Calculated properties

When tetragonal Mn2TiO6 [P42/mnm] is calculated with HSE06, on the structure from r2SCAN+U, the ε_∞ is 7.52. We ran r2SCAN on SrThP2 [R-3m] and found that its ε_∞ is 10.67. We ran r2SCAN on tetragonal GeSi2O6 [P43212] and found that its ε_∞ is 2.38, its wavenumber of the lowest optical phonon at the Γ point is 59 cm⁻¹ and its wavenumber of the highest vibrational mode at the Brillouin zone center with TO–LO splitting is 1209 cm⁻¹. When cubic Cs2LiTaO4 [Pm-3n] is calculated with PBE0, the ε_∞ is 2.35, the wavenumber of the lowest optical phonon at the Γ point is -35 cm⁻¹ and the wavenumber of the highest vibrational mode at the Brillouin zone center with TO–LO splitting is 875 cm⁻¹. We ran r2SCAN on NaSnN [P63mc] and found that its ε_∞ is 7.44. When Ca7(CN2)3F8 [C2/m] is calculated with r2SCANh, the ε_∞ is 2.61, the wavenumber of the lowest optical phonon at the Γ point is 31 cm⁻¹ and the wavenumber of the highest vibrational mode at the Brillouin zone center with TO–LO splitting is 2197 cm⁻¹. When CdZn3Te4 [P-43m] is calculated with HSEsol, the ε_∞ is 7.43, the wavenumber of the lowest optical phonon at the Γ point is 47 cm⁻¹ and the wavenumber of the highest vibrational mode at the Brillouin zone center with TO–LO splitting is 202 cm⁻¹. We ran HSEsol on tetragonal MgCdTe2 [P-4m2] and found that its ε_∞ is 6.00, its wavenumber of the lowest optical phonon at the Γ point is 46 cm⁻¹ and its wavenumber of the highest vibrational mode at the Brillouin zone center with TO–LO splitting is 284 cm⁻¹. When triclinic ZrMo8O26 [P-1] is calculated with r2SCAN, the ε_∞ is 5.04, the wavenumber of the lowest optical phonon at the Γ point is 27 cm⁻¹, the wavenumber of the highest vibrational mode at the Brillouin zone center with TO–LO splitting is 1024 cm⁻¹ and the out-of-plane static dielectric constant is 22.50. When wolframite-type ScTaO4 [P2/c] is calculated with r2SCAN, the ε_∞ is 4.66, the wavenumber of the lowest optical phonon at the Γ point is 116 cm⁻¹, the wavenumber of the highest vibrational mode at the Brillouin zone center with TO–LO splitting is 835 cm⁻¹, the average frequency of the IR-active modes is 273 cm⁻¹ and the lowest principal static relative permittivity is 18.7. When orthorhombic sodium ditungstate [Ima2] is calculated with r2SCAN, the ε_∞ is 4.26, the wavenumber of the lowest optical phonon at the Γ point is 65 cm⁻¹, the wavenumber of the highest vibrational mode at the Brillouin zone center with TO–LO splitting is 995 cm⁻¹ and the average frequency of the IR-active modes is 156 cm⁻¹. We ran r2SCAN on MgBeSiO4 [Pnma] and found that its ε_∞ is 2.72, its wavenumber of the lowest optical phonon at the Γ point is 89 cm⁻¹ and its wavenumber of the highest vibrational mode at the Brillouin zone center with TO–LO splitting is 1154 cm⁻¹.